At the DFT (r2SCAN) level, Ca3V2O7 (space group I4/mmm) (on the lattice of Sr3V2O7) shows a mean NN distance of 2.083 angstrom and an average distance from the Ca site to its first coordination shell of 2.681 angstrom. At the r2SCAN+D3(BJ) level, C$_{26}$H$_{10}$N$_{4}$Se$_{4}$ (space group P$\bar{1}$, #2) (with the lattice vectors of C$_{26}$H$_{10}$N$_{4}$S$_{4}$) shows a mean NN distance of 1.252 angstrom and an avg. NN distance at the Se site (2 neighbors) of 1.875 angstrom.